Simulation summary

We ran r2SCAN-D4//ωB97X-D3(BJ) on the gas-phase ion-pair formation e⁻ + HfCp2(OH)2 → HfCp2(OH)⁺ + OH⁻ + e⁻ (remark: not checked against measurements) and found that its 0 K thermochemical threshold energy is 8.73 eV.
When tetragonal (P42/nmc) ZrO2 co-doped with 3.12 at.% Sc and 3.12 at.% Ta (cation basis) (stress-free, Zr30ScTaO64 SQS supercell, one configuration) is calculated with r2SCAN+rVV10, the effective coordination number of Sc is 6.5, the mean interatomic distance from Sc to its bonded neighbors is 2.169 Å, the effective coordination number of Zr is 6.7, the mean interatomic distance from Zr to its bonded neighbors is 2.154 Å, the effective coordination number of Ta is 4.6 and the mean interatomic distance from Ta to its bonded neighbors is 1.949 Å.
When an ordered monolayer of the aminosilane C10H17NSi (O-H* + R-SiMe2(NMe2) → O-SiMe2R* + HNMe2, R = phenyl) on α-Al2O3(0001) hydroxylated to 15.3 bridge-bonded OH per nm² (molecules packed at 2.56 per nm², 2 to a cell) is calculated with optB88-vdW on rev-vdW-DF2 geometries (remark: this kind of calculation missed its lab check; such changes were mostly too negative), the work function change upon coating (vacuum level shift, no band bending) is 0.22 eV.
When H_i in a-In-Ga-Zn-O (In:Ga:Zn = 1:2:1) (mean value over the sites) is calculated with DD-PBE0 + transition-state theory with r2SCAN prefactors (remark: a learned potential made the glass; not checked against measurements; only 14 of 32 sites gave a value; in r2SCAN it would probably ionise first at some sites; a larger cell would probably lower r2SCAN's barrier at some sites), the lg(k/s⁻¹) at 100 °C of the lowest-barrier reaction turning metal-bound H into hydroxyl, q = -1 is -2.4, the lg(k/s⁻¹) at 250 °C of the lowest-barrier reaction turning metal-bound H into hydroxyl, q = -1 is 2.0 and the lg(k/s⁻¹) at 400 °C of the lowest-barrier reaction turning metal-bound H into hydroxyl, q = -1 is 4.5.
When the reaction [C6H6N]* + Ru(PhEt)(Et-chd) → [C6H6N]Ru(PhEt)* + Et-chd (Ru(PhEt)(Et-chd) = (1-ethyl-1,4-cyclohexadiene)(ethylbenzene)ruthenium) at a full inhibitor layer of aniline (bound by aniline → C6H6N* + ½ H2; 4.5 per nm²) on bare TiN(100) (1.78 nm² cell, gas at 10 Pa) is calculated with transition-state theory on optB88-vdW//r2SCAN+rVV10 (remark: not checked against measurements; from a constrained structure, not a true saddle; its electronic state is in doubt; with estimated vibrations), the log10 of the first-order rate constant for reaction of the adsorbed species, in s⁻¹, at 250 °C is -46.7.
When the reaction [C4H11N]* + MoCl5 → [C4H11N]·MoCl5 at a full inhibitor layer of butylamine (bound by BuNH2 → C4H11N*; 1.7 per nm²) on amorphous Si3N4 surface with 4.3 NH2 nm⁻² and 4.3 NH nm⁻² (1.16 nm² surface unit cell) is calculated with rev-vdW-DF2//r2SCAN+rVV10 (remark: not checked against measurements; its edge-sharing tetrahedra may be unusually reactive; one patch of a glass that a learned potential made; the slab has a lower form), the reaction energy with the products still adsorbed, referenced to the separated reactants is -1.73 eV and the energy of the separated products relative to the separated reactants is -0.52 eV.
When gaseous Al(NMe2)3 (name: tris(dimethylamido)aluminium) is calculated with ωB97M-V without VV10//ωB97X-D3(BJ) (remark: not checked against measurements), the isotropic static electronic polarizability is 19.2 Å^3.
We ran r2SCAN on an added Ru atom in a-Pd80Si20 (largest interstitial voids as initial sites, relaxed, arithmetic mean over sites) (remark: a learned potential made the glass) and found that its Bader charge of Ru at the transition state of the easiest hop is -0.16 e, its Bader volume of Ru at the saddle point of the lowest-barrier hop is 15.5 Å^3, its magnetic moment of Ru at the saddle point of the jump with the lowest migration barrier is 0.8 μ_B and its distance between Ru and the closest neighboring atom at the saddle point of the lowest-barrier jump is 2.33 Å.
When a Pca2_1 ZrO2 (010) slab in vacuum (6 cation layers) (unpassivated film, in-plane lattice biaxially strained by +1.5%, c is the polar axis) is calculated with one-shot HSE06 on r2SCAN+rVV10 orbitals and geometries (remark: not checked against measurements; it may have no barrier to the lower form; only metastable; the k-mesh can miss a band edge), the bulk-referenced electron affinity (average of the two surfaces) is 3.00 eV.
We ran r2SCAN on an arsenic atom occupying a magnesium lattice site in MgO and found that its distance between As and its nearest neighbor O in the -3 charge state is 1.92 Å and its displacement of As from the lattice site in charge state -3 is 1.03 Å.
We ran r2SCAN+rVV10 on Y on N's site in free-standing monolayer h-BN (remark: the electrons may not be bound; the same atoms are lower as another defect; the conduction band edge is a weakly bound state; such values missed their lab check) and found that its (0/-) level's depth below the conduction band minimum is 1.13 eV.
When V_O in amorphous In-Zn-O (In:Zn = 1:2 at. ratio) (mean value over the sites) is calculated with HSE06 (relaxed in HSE06) (remark: a learned potential made the glass; probably too shallow; leaves out levels buried in the valence band, so may be too shallow; some of its traps are shallow in r2SCAN, and may ionise in a larger cell), the filled KS defect level referenced to the conduction-band minimum, charge 0 is -1.08 eV.
When the gas-phase dissociation n-C3F7OCH3⁻ (in loosely held pieces) → CH3OCFCF2CF3⁻ + F (parent molecule: heptafluoropropyl methyl ether) is calculated with ωB97M-V//ωB97X-D3(BJ) (remark: not checked against measurements), the reaction energy for dissociation at 0 K is 4.28 eV.
When gaseous SF (name: sulfur monofluoride) is calculated with B2GP-PLYP-D3(BJ)//ωB97X-D3(BJ), the adiabatic ionization energy is 10.06 eV and the EA_ad is 2.16 eV.
We ran HSE06-D3(BJ)//r2SCAN+rVV10 on the reaction Sc(NMe2)* + F* + HNMe2(g) → Sc(NMe2)2* + HF(g) at a top Sc atom (originally bonded to 5 F) on ScF3(100) surface at its five-coordinated site (surface unit cell of 1.62 nm²) (remark: not checked against measurements; a state may be metastable) and found that its ligand uptake energy (negative = exothermic) is 1.55 eV.
We ran PBEsol on HSE06 geometries on an O vacancy with added H (charge +3; 2.2 Å into the amorphous In3GaZn2O8 from the interface; nearest its centre are H at 0.0 Å, O at 1.0 Å and O at 1.9 Å) in a stack of amorphous In3GaZn2O8 capped with amorphous Al2O3 (remark: atoms' shifts narrowly missed their lab check; one small model of the interface; includes a wider rearrangement of the stack; atoms move off their sites; the passivant doesn't stay bonded at the defect) and found that its defect-induced Al 2p core-level binding-energy shift without final-state effects, for an individual atom 2.5 Å from the defect centre is 1.22 eV, its defect-induced Ga 2p core-level binding-energy shift without final-state effects, for an individual atom 2.7 Å from the defect centre is 0.65 eV, its defect-induced O 1s core-level binding-energy shift without final-state effects, for an individual atom 2.8 Å from the defect centre is 1.33 eV, its defect-induced In 3d core-level binding-energy shift without final-state effects, for an individual atom 2.9 Å from the defect centre is 1.34 eV, its defect-induced Zn 2p core-level binding-energy shift without final-state effects, for an individual atom 3.1 Å from the defect centre is 0.58 eV and its defect-induced O 1s core-level binding-energy shift without final-state effects, for an individual atom 3.2 Å from the defect centre is 1.37 eV.
When the reaction O-H* + Si(nPr)Cl3 → O-Si(nPr)Cl2* + HCl (Si(nPr)Cl3 = trichloro(propyl)silane) on methylated amorphous SiO2 with 2.8 × 10¹⁴ Si-CH3/cm² and 1.4 × 10¹⁴ OH/cm² (SiOCH model) (1.45 nm² surface unit cell) is calculated with r2SCAN+rVV10 (remark: one patch of a glass that a learned potential made; the slab may have a lower form), the d_TS(H–Cl) of the bond formed in the reaction is 2.16 Å, the d_TS(Si–O) of the bond formed in the reaction is 1.92 Å, the O–H separation at the saddle point for the bond that breaks is 0.98 Å, the Si–Cl separation at the saddle point for the bond that breaks is 2.23 Å, the lower bound on ν_imag of the transition state is 26 1/cm and the zero-point energy difference between the transition state and the separated reactants is 0.04 eV.
We ran r2SCAN ΔSCF on HSE06 geometries on an O atom (bonded to 2 Al at 1.71 to 1.73 Å with an angle of 140°; 1.5 Å into the amorphous Al2O3 from the interface at the N face (000-1) of Al0.25Ga0.75N) in a stack of Al0.25Ga0.75N(0001)–Al2O3 interface structure (remark: atoms' shifts narrowly missed their lab check; one small model of the interface; the glass has partly ordered) and found that its ΔE_B(O 1s) referenced to the average line position inside the a-Al2O3 layer is -1.30 eV.
We ran dielectric-dependent range-separated hybrid r2SCAN on Ga-substitutional In in freestanding ML GaSe (remark: a charge is only barely stable) and found that its thermodynamically stable charge state with the Fermi level at mid-gap is 0.00 e, its maximum stable defect charge q_max is 0.00 e and its most negative stable charge state is -1 e.
When Sb on Ir's site in Ir in Fm-3m is calculated with r2SCAN, the defect relaxation volume (216-site supercell) is 5.3 Å^3, the nearest defect atom–Ir distance is 2.76 Å and the Bader charge of the Sb defect atom is 1.04 e.
We ran r2SCAN-D4//ωB97X-D3(BJ) on H atom loss from gaseous C2HCl3 to form CCl2CCl (parent molecule: trichloroethylene) (remark: not checked against measurements) and found that its ΔE_diss(0 K) is 4.46 eV.
When gaseous HfCp2H (name: bis(cyclopentadienyl)hydridohafnium) is calculated with ωB97X-D3(BJ), the center-to-ligand d_min(Hf–C) is 2.445 Å, the longest Hf–C distance from the central atom to a ligand is 2.505 Å, the r(Hf-H) (center to ligand) is 1.895 Å, the angle between the Hf–Cp centroid vectors is 142 degrees and the Cp(centroid)–Hf–H is 109 degrees.
We ran HSE06 on regular O site near the interface between amorphous InGaZn4O7 and amorphous HfO2 on top of it (1.8 Å into the amorphous HfO2 from interface 2, total charge +1, reaction: O-H → H on another O, sought towards the channel's middle) (remark: one path at one site in one model; not checked against measurements) and found that its forward activation energy is 0.80 eV, its E_a,rev is 0.20 eV and its total-energy change from initial to final state is 0.59 eV.
We ran ωB97M-V//ωB97X-D3(BJ) on the gas-phase dissociation BCl3(NH3)⁻ (in loosely held pieces) → BCl2(NH3)⁻ (as loosely held pieces) + Cl (remark: not checked against measurements; the ion is at best metastable; a dipole-bound anion wouldn't show in this basis) and found that its reaction energy for dissociation at 0 K is 4.18 eV.